Simulation summary

A sheet of RhGaSe3 in P21/m (3 layers) was studied in HSE06+D3, where its calculated direct gap E_g,dir equals 1.733 eV. Within HSE06, the (100) surface of Na2Fe2OSe2 in I4/mmm (6.0 Å film) (remark: doubtful: it includes the strain energy of another functional's geometry) is found to have an E_surf of 0.81 J/m^2. A Zn_{Ni}× center (site 5 of 5) in TaNi₁₄Zn in P4/mmm (32-site supercell, all Δμ = 0 relative to the elemental phases) was studied in r2SCAN, where its formation energy E_f equals -0.19 eV. Within r²SCAN+D3(BJ), a (112̄0) slab of ordered Hf₂CSi₀.₅Ge₀.₅ in P6̄m2 (4.9 Å thick film) is found to have an E_surf of 2.61 J/m^2. MnFe₅Pt₂Ni₈ in P1 was studied in PBEsol, where its crystal density equals 10.84 g/cm3, its mean nearest-neighbor separation equals 2.469 Å, its cell parameter a equals 4.390 Å, its unit-cell parameter b equals 6.678 Å, its length of lattice vector c equals 6.698 Å and its average bond length from Fe to its 12 closest atoms equals 2.515 Å. A (112̄0)-oriented film of KZnP (around 8 angstroms thick, outermost potassium swapped out for cesium) was studied in PBEsol+D3(BJ), where its CBM depth below vacuum equals 1.79 eV. Within r2SCAN, a (112̄0) slab of BaCuSb in P6₃/mmc (6.8 Å thick film) is found to have a CBM depth below vacuum of 2.89 eV. Cd substituting for Na in NaHF2 in Pnnm (1 in 8) was studied in r2SCAN, where its cell parameter a equals 4.723 Å, its unit-cell parameter b equals 5.567 Å, its length of lattice vector c equals 3.422 Å, its mean dopant–neighbour distance over the 6 closest atoms equals 2.548 Å and its relative change in volume per atom equals 4.868 %. Within r2SCAN, M'-LuTaO₄ is found to have a calculated largest eigenvalue gap in the neighborhood of the Fermi level of 4.633 eV and a calculated E_LUMO − E_HOMO of 4.633 eV. Within LDA, CaNb₂IrPt in Fmm2 is found to have a D(E) averaged from about 0.4 eV below to about 0.4 eV above E_F of 0.754 states/eV per atom. A neutral Pt vacancy in La2YPt2 in P4/mbm (30-atom cell) was studied in r²SCAN+SOC, where its D(E) averaged from about 0.4 eV below to about 0.4 eV above E_F equals 0.932 states/eV per atom. Within LDA, ScMo₂In₄ in I4/mmm is found to have a calculated VBM–CBM gap of 0.00 eV. Within r²SCAN+SOC, a Pb_{Pd} center (site 3 of 4) in Pd₂BiO₄ in P1̄ (on 1 of 8 sublattice sites) (remark: doubtful: it includes the strain energy of another functional's geometry) is found to have a substitution energy of -0.07 eV. Pb₂CdO₂BrCl in P1̄ was studied in LDA (remark: doubtful: it includes the strain energy of another functional's geometry), where its ΔH_mix relative to Pb₂CdO₂Cl₂ (C2/m) and Pb₂CdO₂Br₂ (C2/m) equals 1.888 meV per atom. A V_{I}× center (site 2 of 2) in a sheet of ZrI₂ (36-site supercell) was studied in r2SCAN, where its E_vac − E_VBM equals 4.00 eV. Bi₃Sb₃Se₂Te₇ in P3m1 was studied in r²SCAN0, where its calculated largest eigenvalue gap in the neighborhood of the Fermi level equals 1.205 eV and its calculated E_LUMO − E_HOMO equals 1.205 eV. Within PBEsol, a Ga_{Ge} center in MnGeO₃ in C2/c (on 1 of 8 sublattice sites) (remark: not the ground state) is found to have a net spin magnetic moment per cell of 39 μ_B and a highest spin moment of any atom of 4.174 μ_B. Within r2SCAN, a (110) slab of Nb₅Mn in P4/mmm (9.0 Å thick film) is found to have a mean nearest-neighbor separation of 2.635 Å, a film thickness measured between the outermost atomic centers of 6.851 Å and a min. internuclear distance of 2.434 Å. Within HSE06, Mg3HgTeSe3 in R3m is found to have a bulk modulus B_0 of 46 GPa. Within PBEsol, ordered CoPtNi₂Si₁.₅Ge₀.₅ in I4mm is found to have a D(E) averaged from about 0.4 eV below to about 0.4 eV above E_F of 0.688 states/eV per atom and a ΔH_mix relative to CoPtNi₂Ge₂ (P4mm) and CoPtNi₂Si₂ (P4mm) of 1.637 meV per atom. Within PBEsol, CuAgB2C8N8 in F-43m is found to have a bulk modulus B_0 of 57 GPa. Ni₃AgCu₂Sn₂ in P4̄m2 was studied in r2SCAN, where its cell parameter a equals 3.927 Å and its length of lattice vector c equals 7.243 Å. A Si_{Ti} center in Ti₃Sn in Pm3̄m (on 1 of 24 sublattice sites) was studied in BEEF-vdW, where its D(E) averaged from about 0.4 eV below to about 0.4 eV above E_F equals 1.400 states/eV per atom. A (100) slab of Hf₂MoSi₂ in P4/mbm (13.2 Å thick film) was studied in OFR2 (remark: doubtful: it includes the strain energy of another functional's geometry), where its E_surf equals 2.66 J/m^2. A Nb_{Ta} center in cubic double perovskite Sr₂AlTaO₆ (on 1 of 4 sublattice sites) was studied in r2SCAN, where its calculated largest eigenvalue gap in the neighborhood of the Fermi level equals 3.804 eV and its calculated E_LUMO − E_HOMO equals 3.804 eV. Mg₂Ga in P31m was studied in r2SCAN, where its cell parameter a equals 7.762 Å and its length of lattice vector c equals 3.392 Å. A (101̄0) slab of ScNiSn in P6̄2m (12.3 Å thick film) was studied in PBEsol, where its workfunction equals 3.78 eV. A neutral N vacancy (next to 2 Ga, 1 Mg and 1 Sn) in MgGaSnN3 in Cc (36-atom cell) was studied in PBEsol, where its calculated largest eigenvalue gap in the neighborhood of the Fermi level equals 1.809 eV and its calculated E_LUMO − E_HOMO equals 0.000 eV. Within HSE06, the (100) surface of ZrRhAg2 in I4/mmm (7.6 Å film) (remark: doubtful) is found to have a workfunction of 4.09 eV. A Ru_{Si} center in orthorhombic SiSe₂ in Ibam (on 1 of 12 sublattice sites) was studied in r²SCAN+D3(BJ), where its net spin magnetic moment per cell equals 2 μ_B and its highest spin moment of any atom equals 1.148 μ_B. Within HSE06, a (100) slab of SrPtGa₃ in I4mm (6.5 Å thick film) (remark: doubtful: it includes the strain energy of another functional's geometry) is found to have an E_surf of 0.94 J/m^2. Within r²SCAN+rVV10, GeSi2 in I41/amd is found to have a cell volume per atom of 20.8 Å³/atom.